DFT results

We ran HSE06 ΔSCF on r2SCAN+rVV10 geometries on an N atom (in C2H8NSi; bonded to H, C and Si; accepting an H bond from O, donating an H bond to O) of the adsorbed product of the step O-SiH2(NEt2)* → O-SiH2(NHEt)* + CH2=CH2 (earlier: SiH2(NEt2)2 binds at O-H and loses NEt2 as HNEt2) on SiO2(101) (α-cristobalite, single SiOH: 4.9 nm⁻²) (surface coverage 0.61 nm⁻²) (remark: not checked against measurements; the product may have lower forms) and found that its core-level N 1s binding-energy shift (relative to N bonded to 2 C and Si in gaseous SiH2(NEt2)2) is 0.84 eV. We ran PBEsol ΔSCF on HSE06 geometries on an N atom (bonded to 3 Si at 1.68 to 1.82 Å; 2.8 Å from the defect's centre; 6.6 Å into the amorphous Si3N4 from the interface) at an N dangling bond (backed by two Si) (charge -1; 5.1 Å into the amorphous Si3N4 from the interface) in a stack of atomistic model 2 of a layer of SiO2 on top of Si3N4 (remark: atoms' shifts narrowly missed their lab check; one small model of the interface) and found that its EB − ⟨EB⟩ for N 1s (average taken inside the amorphous Si3N4 without the defect) is -0.78 eV, its N 1s binding energy shift due to initial-state effects, relative to the line averaged over the interior of the amorphous Si3N4 before the defect is introduced is -0.76 eV and its N 1s final-state shift, referenced to the mean peak position in the interior of the pristine amorphous Si3N4 is -0.02 eV. When an N atom (in C4H12N2Si; bonded to 2 C and Si) of reacted SiH2(NMe2)2 (split into C4H13N2Si (on Ru) and H (on Ru)) on bare Ru(0001) (coverage 0.99 per nm²) is calculated with RPBE ΔSCF on r2SCAN+rVV10 geometries (remark: not checked against measurements; other products may be lower), the core-level N 1s binding-energy shift (relative to N bonded to 2 C and Si in gaseous SiH2(NMe2)2, after adding the adsorbate-free surface's work function) is -0.87 eV. When an arsenic dopant on a nitrogen site in beta-Si3N4 (space group P6_3/m) (charge 0, on the N site with 3 Si at 1.73 to 1.74 Å, atom: N with 3 Si at 1.75 to 1.76 Å, 4.8 Å from the defect) is calculated with r2SCAN ΔSCF (remark: such values missed their lab check), the N 1s core-level shift relative to the same site in the perfect crystal is 0.23 eV, the N 1s core-level binding energy shift relative to the average over N sites in the perfect crystal is 0.33 eV, the initial-state contribution to the N 1s core-level shift relative to the same site in the perfect crystal is 0.34 eV and the core-hole screening component of the nitrogen 1s XPS chemical shift vs. the same crystallographic site in the defect-free crystal is -0.11 eV.